Calculated properties

* CdSnSb2 (I-42d), -1.5% biaxial strain in the (001) plane: DFT (r2SCAN) lattice parameter along the a axis 6.472 angstrom, c lattice constant 13.20 angstrom, crystal density 5.703 g/cm³, avg. NN distance rNN 2.816 angstrom, d_min(Cd–first shell) 2.811 angstrom, largest Cd–ligand distance in the first coordination shell 2.811 angstrom
* WMo3S5Se3 (Cm), +0.8% biaxial strain in the (100) plane: PBE+D3(BJ) (remark: doubtful) me* 0.59 m_e
* ordered PbSe0.5Te0.5 (C2/m), C2/m ordered phase: PET-OMat-S (machine-learned potential) formation enthalpy -0.48 eV atom⁻¹
* SnSSe (Cm), +2% uniaxial strain along [010]: PBE+D3(BJ) hole conductivity effective mass (directional harmonic mean) 0.766 m_e